Formula	Case	Theory	Remark	Result
the aqueous cleavage of the Hf-O bond of Hf(OSiH3)2(OH)-OSiH3 (a cluster model of a silicate of Hf) by water	3 further explicit waters, in pure water, hydrolysis	LC-ωPBE-D3(BJ)/SMD//B3LYP-D4	this method missed its lab check; the metal has fewer neighbors than in many solids, so may react far more easily than its film; the metal may hold too few waters; ωB97M-V's barriers on metals are below measured ones; forms with a further bridge, which can be much lower, were left out	Gibbs energy of activation at 25 °C taken as the largest increase from the reactants or any preceding minimum 56.2 kJ mol⁻¹; lg(k/s⁻¹) per bond from Eyring theory in pure H2O at 25 °C 3.0
aqueous etching of the Si–O linkage of the cluster Si(OH)$_{3}$-OB(OH)$_{2}$, modelling borosilicate glass, by HF$_{2}$⁻ and NH$_{4}$⁺	extra explicit H2O: 3, etchant: 1 mol/L, preassociated, mechanism: associative	ωB97M-V/SMD//B3LYP-D4	this method missed its lab check	Gibbs energy of activation at 25 °C taken as the largest increase from the reactants or any preceding minimum 37.7 kJ mol⁻¹; log10 of the Eyring rate constant per bond (s⁻¹) at 25 °C and 1 M preassociated etchant 6.2
the aqueous oxidation of the Si-Ge bond of Si(GeH3)(OH)2-GeH3 (a cluster model of SiGe) by H2O2	2 further explicit waters, etchant at 1 mol/L, an alternative to the lowest path found, one-step oxidation	ωB97M-V/SMD//B3LYP-D4	this method missed its lab check; ωB97M-V's barriers for Ge and SiGe are far above those from measured etch rates	Gibbs energy of activation at 25 °C taken as the largest increase from the reactants or any preceding minimum 106.3 kJ mol⁻¹
HF-induced Sn–N bond rupture in the oxidized tin nitride surface model SnF$_{3}$-NHSn(OH)$_{3}$ under aqueous conditions	plus 3 explicit H2O, etchant conc. 1 M, route beginning with attachment of the incoming group to the metal	LC-ωPBE-D3(BJ)/SMD//B3LYP-D4	this method missed its lab check; rough, as its top isn't a saddle; the metal has fewer neighbors than in many solids, so may react far more easily than its film; the metal may hold too few waters; ωB97M-V's barriers on metals are below measured ones; forms with a further bridge, which can be much lower, were left out	Gibbs energy of activation at 25 °C taken as the largest increase from the reactants or any preceding minimum 101.2 kJ mol⁻¹; per-bond log10 TST rate (rate in s⁻¹) for 1 M etchant at T = 25 °C -4.9
the aqueous oxidation of the Si-Si bond of Si(OH)3-Si(SiH3)3 (a cluster model of silicon) by H2O2	3 further explicit waters, etchant at 1 mol/L, an alternative to the lowest path found, multistep oxidation	ωB97M-V/C-PCM//B3LYP-D4	this method missed its lab check	Gibbs energy of activation at 25 °C taken as the largest increase from the reactants or any preceding minimum 95.5 kJ mol⁻¹
reaction of aqueous H$_{2}$F$_{3}$⁻ with the arsenic-doped oxide model cluster Si(OH)$_{3}$-OAs(OH)$_{2}$ that breaks the Si–O bond	with 3 extra explicit water molecules and 1 M etchant, via an associative route	ωB97M-V/SMD//B3LYP-D4	this method missed its lab check	Gibbs energy of activation at 25 °C taken as the largest increase from the reactants or any preceding minimum 51.4 kJ mol⁻¹; per-bond log10 TST rate (rate in s⁻¹) for 1 M etchant at T = 25 °C 3.8; log10 k$_{Eyring}$ (second order, per bond, k in L mol⁻¹ s⁻¹, dilute limit, 25 °C) 3.8
Si-O bond breaking by F⁻(aq) in SiO$_{2}$ modeled as a Si(OSiH$_{3}$)F$_{2}$-OSiH$_{3}$ cluster	no extra explicit H2O, [etchant] = 1 M, associative mechanism	ωB97M-V/SMD//B3LYP-D4	this method missed its lab check; rough, as its top isn't a saddle; with so few waters the barrier may be far off	Gibbs energy of activation at 25 °C taken as the largest increase from the reactants or any preceding minimum 121.6 kJ mol⁻¹; per-bond log10 TST rate (rate in s⁻¹) for 1 M etchant at T = 25 °C -8.5; log10 k$_{Eyring}$ (second order, per bond, k in L mol⁻¹ s⁻¹, dilute limit, 25 °C) 7.5
oxidation of Si(SiH$_{3}$)F$_{2}$-H at its Si-H bond by CH3C(O)OOH with added HF in aqueous solution (cluster model of Si)	3 additional explicit water molecules, 1 M preassociated etchant, stepwise oxidation	LC-ωPBE-D3(BJ)/SMD//B3LYP-D4	this method missed its lab check	Gibbs energy of activation at 25 °C taken as the largest increase from the reactants or any preceding minimum 91.1 kJ mol⁻¹; log10 of the Eyring rate constant per bond (s⁻¹) at 25 °C and 1 M preassociated etchant -3.2
the aqueous cleavage of the Si-N bond of Si(NH2)F2-N(SiH3)2 (a cluster model of silicon nitride) by H3PO4 with H3O⁺	3 further explicit waters, etchant at 1 mol/L, its parts already together, associative path	PBE0-D3(BJ)/SMD//B3LYP-D4	this method missed its lab check; probably overstates the barrier, as another protonated group would leave first; ωB97M-V's Si-N barriers are far below those from measured etch rates	Gibbs energy of activation at 25 °C taken as the largest increase from the reactants or any preceding minimum 29.8 kJ mol⁻¹; log10 of the Eyring rate constant per bond (s⁻¹) at 25 °C and 1 M preassociated etchant 7.6
the aqueous oxidation of the Si-Si bond of Si(SiH3)F2-SiH3 (a cluster model of silicon) by H2O2	6 further explicit waters, etchant at 1 mol/L, multistep oxidation	ωB97M-V/C-PCM//B3LYP-D4	this method missed its lab check	Gibbs energy of activation at 25 °C taken as the largest increase from the reactants or any preceding minimum 73.6 kJ mol⁻¹; per-bond log10 TST rate (rate in s⁻¹) for 1 M etchant at T = 25 °C -0.1
cleavage of the Si–O bond in the Sn silicate model cluster SiF$_{3}$-OSn(OH)$_{3}$ by aqueous H$_{3}$PO$_{4}$	with 3 extra explicit water molecules and 1 M etchant, via an associative route	PBE0-D3(BJ)/SMD//B3LYP-D4	this method missed its lab check; the metal has fewer neighbors than in many solids, so may react far more easily than its film; the metal may hold too few waters; forms with a further bridge, which can be much lower, were left out	Gibbs energy of activation at 25 °C taken as the largest increase from the reactants or any preceding minimum 45.7 kJ mol⁻¹; per-bond log10 TST rate (rate in s⁻¹) for 1 M etchant at T = 25 °C 4.8
Si-Ge oxidation in Si(GeH$_{3}$)$_{2}$(OH)-GeH$_{3}$ (cluster model for SiGe) by peroxyethanoic acid with added HF, aqueous	3 additional explicit water molecules, 1 M preassociated etchant, stepwise oxidation	ωB97M-V/SMD//B3LYP-D4	this method missed its lab check; ωB97M-V's barriers for Ge and SiGe are far above those from measured etch rates	Gibbs energy of activation at 25 °C taken as the largest increase from the reactants or any preceding minimum 85.2 kJ mol⁻¹; log10 of the Eyring rate constant per bond (s⁻¹) at 25 °C and 1 M preassociated etchant -2.1
solution-phase Si-Si bond oxidation of Si(SiH$_{3}$)(OH)$_{2}$-SiH$_{3}$ (Si cluster model, oxidizer: H$_{2}$SO$_{5}$, solvent: water)	3 extra explicit H2O, preassociated etchant at 1 mol/L, concerted oxidation	r²SCAN-D4/SMD//B3LYP-D4	this method missed its lab check; another saddle is lower in this method	Gibbs energy of activation at 25 °C taken as the largest increase from the reactants or any preceding minimum 66.1 kJ mol⁻¹; log10 of the Eyring rate constant per bond (s⁻¹) at 25 °C and 1 M preassociated etchant 1.2
Ge-O bond-breaking step in wet etching of GeO$_{2}$ (modeled by the Ge(OGeH$_{3}$)$_{2}$(OH)-OGeH$_{3}$ cluster) by liquid water	associative reaction in pure water with 3 more waters included explicitly	r²SCAN-D4/SMD//B3LYP-D4	this method missed its lab check	Gibbs energy of activation at 25 °C taken as the largest increase from the reactants or any preceding minimum 48.9 kJ mol⁻¹; lg(k/s⁻¹) per bond from Eyring theory in pure H2O at 25 °C 4.2
Ti-O bond breaking by F⁻(aq) in TiO$_{2}$ modeled as a Ti(OH)$_{3}$-OTi(OH)$_{3}$ cluster	microsolvated with 1 extra explicit H₂O, c(etchant) = 1 mol L⁻¹, new group adds to the metal first	ωB97M-V/C-PCM//B3LYP-D4	this method missed its lab check; the metal has fewer neighbors than in many solids, so may react far more easily than its film; the metal may hold too few waters; with so few waters the barrier may be far off; ωB97M-V's barriers on metals are below measured ones; forms with a further bridge, which can be much lower, were left out	Gibbs energy of activation at 25 °C taken as the largest increase from the reactants or any preceding minimum 38.9 kJ mol⁻¹; per-bond log10 TST rate (rate in s⁻¹) for 1 M etchant at T = 25 °C 6.0
aqueous cleavage of the Ga-O bond of Ga(OH)2(H2O)-OSn(OH)3 (a cluster model of an oxide of In, Ga, Zn or Sn, such as IGZO or ITO) by HF with H3O⁺	route starting with metal binding of the new group, in 1 M pre-associated etchant with 3 extra explicit solvent waters	LC-ωPBE-D3(BJ)/SMD//B3LYP-D4	this method missed its lab check; the metal has fewer neighbors than in many solids, so may react far more easily than its film; the metal may hold too few waters; ωB97M-V's barriers on metals are below measured ones; forms with a further bridge, which can be much lower, were left out	Gibbs energy of activation at 25 °C taken as the largest increase from the reactants or any preceding minimum 49.9 kJ mol⁻¹; log10 of the Eyring rate constant per bond (s⁻¹) at 25 °C and 1 M preassociated etchant 4.0
the aqueous cleavage of the Si-C bond of Si(OH)F2-CH3 (a cluster model of a low-k organosilicate) by two HF	3 further explicit waters, etchant at 1 mol/L, its parts already together, an alternative to the lowest path found, associative path	ωB97M-V/C-PCM//B3LYP-D4	this method missed its lab check	Gibbs energy of activation at 25 °C taken as the largest increase from the reactants or any preceding minimum 153.6 kJ mol⁻¹
hydrolysis of the Si–C bond of Si(OH)$_{3}$-CH$_{3}$ (a low-k organosilicate cluster model) in aqueous solution	in neat water with 4 additional explicit waters, direct route without adduct formation	ωB97M-V/SMD//B3LYP-D4	this method missed its lab check	Gibbs energy of activation at 25 °C taken as the largest increase from the reactants or any preceding minimum 207.3 kJ mol⁻¹; lg(k/s⁻¹) per bond from Eyring theory in pure H2O at 25 °C -23.5
the aqueous cleavage of the Si-O bond of Si(OH)2F-OSi(OH)3 (a cluster model of SiO2) by water	4 further explicit waters, in pure water, associative path	ωB97M-V/SMD//B3LYP-D4	this method missed its lab check	Gibbs energy of activation at 25 °C taken as the largest increase from the reactants or any preceding minimum 50.3 kJ mol⁻¹; lg(k/s⁻¹) per bond from Eyring theory in pure H2O at 25 °C 4.0
aqueous cleavage of the Ge-Ge bond of GeH-Ge at a corner of a ten-atom cage cut from germanium and capped with H, as on a (111) face (a cluster model of germanium) by F⁻	direct mechanism with no adduct intermediate, 3 additional explicit waters, etchant concentration 1 mol/L	PBE0-D3(BJ)/SMD//B3LYP-D4	this method missed its lab check; ωB97M-V's barriers for Ge and SiGe are far above those from measured etch rates	Gibbs energy of activation at 25 °C taken as the largest increase from the reactants or any preceding minimum 167.9 kJ mol⁻¹; per-bond log10 TST rate (rate in s⁻¹) for 1 M etchant at T = 25 °C -16.6
Si-C bond cleavage of the SiF$_{3}$-CH$_{2}$Cl cluster by F⁻ in aqueous solution (pristine or plasma-exposed low-k film model)	with 3 extra explicit water molecules and 1 M etchant, via an associative route	LC-ωPBE-D3(BJ)/SMD//B3LYP-D4	this method missed its lab check	Gibbs energy of activation at 25 °C taken as the largest increase from the reactants or any preceding minimum 117.1 kJ mol⁻¹; per-bond log10 TST rate (rate in s⁻¹) for 1 M etchant at T = 25 °C -7.7
the aqueous cleavage of the Si-O bond of SiF3-OH by H2PO4⁻	3 further explicit waters, etchant at 1 mol/L, associative path	ωB97M-V/C-PCM//B3LYP-D4	this method missed its lab check	Gibbs energy of activation at 25 °C taken as the largest increase from the reactants or any preceding minimum 43.3 kJ mol⁻¹; per-bond log10 TST rate (rate in s⁻¹) for 1 M etchant at T = 25 °C 5.2
aq. ClO⁻ oxidation of GeH(OH)$_{2}$-SiH$_{3}$ (Ge-Si bond, cluster model for SiGe)	explicit solvation by 3 extra waters, 1 molar etchant, oxidation in more than one elementary step	LC-ωPBE-D3(BJ)/SMD//B3LYP-D4	this method missed its lab check; only the oxidant's O transfer was searched, and its Cl transfer may be much faster; ωB97M-V's barriers for Ge and SiGe are far above those from measured etch rates	Gibbs energy of activation at 25 °C taken as the largest increase from the reactants or any preceding minimum 76.2 kJ mol⁻¹; per-bond log10 TST rate (rate in s⁻¹) for 1 M etchant at T = 25 °C -0.6
aqueous hydrolysis of the silicon–nitrogen bond by H2O in silicon nitride modeled as the Si(NH$_{2}$)$_{3}$-NH$_{2}$ cluster	1 further explicit water, in pure water, an alternative to the lowest path found, associative path	PBE0-D3(BJ)/SMD//B3LYP-D4	this method missed its lab check; ωB97M-V's Si-N barriers are far below those from measured etch rates	Gibbs energy of activation at 25 °C taken as the largest increase from the reactants or any preceding minimum 88.0 kJ mol⁻¹